First-principles data

| Formula | System | Method | Remark | Result |
|---|---|---|---|---|
| clean Ge(001)-2×1 | reaction SiHCl3(g) → SiCl3* + H* (dissociative adsorption; SiCl3 goes to the Sn atom and H to the Ge atom) at neighbouring atoms of two dimers in one row (bare Ge and bare Sn), 2.56 nm² cell | transition-state theory on RPBE//r²SCAN+rVV10 | r2SCAN+rVV10 missed its lab check on barriers | decadic logarithm of the rate per available site in 1/s, from the gas phase over the barrier, at 1 Torr and 300 °C -7.8; decadic logarithm of the rate per available site in 1/s, from the gas phase over the barrier, at 1 Torr and 400 °C -6.5; decadic logarithm of the rate per available site in 1/s, from the gas phase over the barrier, at 1 Torr and 500 °C -5.5 |
| α-cristobalite SiO2(101) with 4.9 single silanols per nm² | etch step (*NH)SiF2(CH3) + HF(g) → *NH2 + SiF3(CH3)(g) (HF breaking the last Si-N back bond), 1.63 nm² cell | transition-state theory on RPBE//r²SCAN+rVV10 | r2SCAN+rVV10 missed its lab check on barriers | log base 10 of the number of barrier crossings per second per open site from the gas at 25 °C and 1 Torr -6.3; log base 10 of the number of barrier crossings per second per open site from the gas at 250 °C and 1 Torr -2.8; log base 10 of the number of barrier crossings per second per open site from the gas at 600 °C and 1 Torr -0.9; log₁₀ of the surface reaction rate constant k (s⁻¹) from the adsorbed state at 25 °C 0.9; log₁₀ of the surface reaction rate constant k (s⁻¹) from the adsorbed state at 250 °C 5.7 |